DFT results

Calculations on the interface of Ga0.4375Al0.5625As with GaSb0.0625As0.9375 grown on GaSb0.0625As0.9375(001) with HSE06+SOC yield an E_c(GaSb0.0625As0.9375) - E_c(Ga0.4375Al0.5625As) of -0.406 eV, an E_v(Ga0.4375Al0.5625As) - E_v(GaSb0.0625As0.9375) of -0.410 eV, a computed band gap E_g of Ga0.4375Al0.5625As of 1.924 eV and a computed band gap E_g of GaSb0.0625As0.9375 of 1.107 eV.

With HSE06 with r²SCAN's spin-orbit shift, we obtain for the 2D heterostructure ZrSeS/WTe2 (remark: unreliable, as it has next to no gap) a computed band gap E_g of WTe2 of 1.139 eV and a computed band gap E_g of ZrSeS of 1.376 eV.

Calculations on the LaCu2/Ga2AsSb(001) metal-semiconductor junction with r²SCAN with HSE06 band edges (remark: this method failed its lab check) yield an n-SBH of -0.13 eV and a p-SBH of 0.55 eV.

With r²SCAN+rVV10 with HSE06 band edges, we obtain for CaF2(111) covered by CoAl(110) an n-SBH of 3.89 eV.

With r²SCAN+rVV10 with HSE06 band edges, we obtain for the 2D heterostructure GeBi2Te4/SnSe2 (remark: this method failed a lab check: barrier for holes) an E_v(SnSe2) - E_v(GeBi2Te4) of -1.002 eV.

With r²SCAN with hybrid band edges, we obtain for amorphous Ga0.6Ta0.4O1.63N0.18 on 4H-SiC (remark: a learned potential made the glass) a valence-edge offset (barrier for holes) of 1.883 eV.

Calculations on WP2(111) deposited on RbLaS2(0001) with r²SCAN+rVV10 (remark: this method failed a lab check: work of separation) yield a work of separation per unit area of 0.28 J m⁻².

Calculations on Co2FeGa(110) on a HfGeTe4(010) substrate with r²SCAN+rVV10 with HSE06 band edges (remark: this method failed a lab check: a barrier's change between two metals on one substrate) yield an n-SBH of 0.75 eV and a p-SBH of -0.09 eV.

Calculations on a film of SiGe(110) on CuInS2(110) with r²SCAN+rVV10 with HSE06 band edges (remark: not checked against measurements) yield an E_v(SiGe) - E_v(CuInS2) of 0.92 eV and an E_c(SiGe) - E_c(CuInS2) of 0.74 eV.

Calculations on C49-TiSi2 on BeTe(110) with r2SCAN yield an interfacial energy of 0.86 J m⁻².

With r²SCAN+rVV10, we obtain for YOF(0001) covered by CuPd(110) an equilibrium interface separation d_eq of 2.38 angstrom.

Calculations on Immm Ti3B4(001) on I23 Bi12SiO20(100) with r²SCAN+rVV10 (remark: this method failed a lab check: work of separation) yield a work of separation per unit area of 2.95 J m⁻².

With r²SCAN+rVV10 with HSE06 band edges, we obtain for a film of InGaZnO4(11-20) on GeS(100) an E_v(InGaZnO4) - E_v(GeS) of -2.01 eV and an E_c(InGaZnO4) - E_c(GeS) of -0.72 eV.

With r²SCAN+rVV10 with HSE06 band edges, we obtain for InTe(100) on a RuSi(100) substrate (remark: this method failed a lab check: a barrier's change between two metals on one substrate) an n-SBH of 0.43 eV and a p-SBH of 0.26 eV.

Calculations on KMgF3(110) covered by Zn(0001) with r²SCAN+rVV10 yield an equilibrium interface separation d_eq of 2.48 angstrom.

With r²SCAN+rVV10 with HSE06 band edges, we obtain for P63mc ZnO(0001)A on F-43m BP(111)B an E_v(ZnO) - E_v(BP) of -2.40 eV and an E_c(ZnO) - E_c(BP) of -1.83 eV.

With r²SCAN+rVV10, we obtain for Ti3Se4(10-10) deposited on AlN(11-20) (remark: this method failed a lab check: work of separation) a work of separation per unit area of 1.22 J m⁻².

With r²SCAN+rVV10 with HSE06 band edges, we obtain for Pt2Si(100) on a monoclinic ZrO2(111) substrate (remark: this method failed a lab check: a barrier's change between two metals on one substrate) an n-SBH of 1.53 eV and a p-SBH of 3.67 eV.

With r²SCAN+rVV10, we obtain for the ML arsenene/Cr(110) interface a W_ad (unrelaxed) of 2.071 J m⁻², an interfacial separation d_int of 2.243 angstrom, a WF of the contact of 5.097 eV and a vacuum level with the sheet relative to that without it of -0.541 eV.

With r²SCAN+rVV10 with HSE06 band edges, we obtain for a film of ZnSe(110) on Ca3PN(110) an E_v(ZnSe) - E_v(Ca3PN) of -1.91 eV and an E_c(ZnSe) - E_c(Ca3PN) of -1.18 eV.

Calculations on monolayer MoSSe (Se side down) on Ag(100) with r²SCAN+rVV10 with HSE06 band edges (remark: this method failed a lab check: a barrier's change between two contacts, against spectra) yield an n-SBH of 0.661 eV and a p-SBH of 1.287 eV.

Calculations on magnesium occupying germanium or silicon sites at the interface of silicon grown on (001)-oriented Si0.75Ge0.25 (1.66×10¹⁴ per cm²) with HSE06 (remark: the alloy is an ordered stand-in) yield an E_seg (relative to bulk Si0.75Ge0.25) of -0.06 eV, an E(impurity at interface) − E(impurity in bulk Si) of -0.28 eV and a partition energy ΔE (in Si − in Si0.75Ge0.25) of 0.23 eV.

With HSE06+SOC, we obtain for the interface of Ga0.5Al0.5Sb with In0.875Ga0.125As0.75Sb0.25 grown on Al0.375Ga0.625Sb(110) an E_c(In0.875Ga0.125As0.75Sb0.25) - E_c(Ga0.5Al0.5Sb) of -1.216 eV, an E_v(Ga0.5Al0.5Sb) - E_v(In0.875Ga0.125As0.75Sb0.25) of 0.142 eV, a computed band gap E_g of Ga0.5Al0.5Sb of 1.176 eV and a computed band gap E_g of In0.875Ga0.125As0.75Sb0.25 of 0.103 eV.

With HSE06+SOC, we obtain for the interface of Ga0.25Al0.75N with AlN grown on GaN(0001) (remark: this method failed a lab check: barrier for holes) an E_v(Ga0.25Al0.75N) - E_v(AlN) of 0.088 eV.

Calculations on R-3m Bi(0001) on Pnma CaTiO3(010) with r²SCAN+rVV10 (remark: this method failed a lab check: work of separation) yield a work of separation per unit area of 0.39 J m⁻².

Calculations on P63/mmc AgCoO2(10-12) on Fm-3m MgSe(100) with r²SCAN+rVV10 yield a work of separation per unit area of 1.02 J m⁻², a shortest film–substrate distance of 1.95 angstrom and an interfacial dipole shift of 0.44 eV.

With r²SCAN+rVV10, we obtain for P21/m Ir4Si5(001) on Fm-3m PbSe(100) (remark: this method failed a lab check: work of separation) a work of separation per unit area of 1.10 J m⁻².

With r2SCAN, we obtain for Ru2B3 on ZnO(0001) an interfacial energy of 0.10 J m⁻².

Calculations on TiB(210) covered by Li(110) with r²SCAN+rVV10 yield an interface separation energy of 1.99 J m⁻², an adhesion work (no more than twice the surface energy of the metal) of 1.10 J m⁻², a Young's contact angle of 0 degrees and an equilibrium interface separation d_eq of 1.81 angstrom.

Calculations on Ag2ZnSnS4(001) deposited on TiO2(112) (I41/amd) with r²SCAN+rVV10 yield a work of separation per unit area of 0.42 J m⁻², a shortest film–substrate distance of 2.34 angstrom and an interfacial dipole shift of -0.29 eV.

With r2SCAN, we obtain for the TaNi2/GaAs(001) metal-semiconductor junction an interfacial energy of 1.14 J m⁻².

With r²SCAN+rVV10, we obtain for Cr(110) deposited on ZnSnP2(110) (remark: this method failed a lab check: work of separation) a work of separation per unit area of 3.03 J m⁻².